## Ge, doped with 10^17.9 cm⁻³ Ga, grown at 750 °C
VASP (PBEsol) results
remark: in holes, at the solubility limit
log10 of the doping limit per cubic centimeter: 20.87